Simulation summary

## hydroxylated monoclinic HfO2(-111) surface (2.3 terminal OH/nm², 2.3 bridging OH/nm²), surface Hf atom (bonded to 6 O, and to O of the adsorbate; 1.6 Å below the adsorbate-free surface's top heavy atom) beside the adsorbed product of the step O-GaEt2* + H2O → O-GaEt(OH)* + C2H6 (earlier: GaEt3 binds at O-H and loses Et as C2H6), coverage 0.76 per nm²
PBEsol ΔSCF on r2SCAN+rVV10 geometries results
remark: its lab check passed, but had no case like this; its calibration, in a metal, may not carry over; the product may have lower forms; less sure for a transition metal in a compound
Hf 4f7/2 binding energy (referenced to the vacuum level of the adsorbate-free surface, calibrated to one measured line): 21.11 eV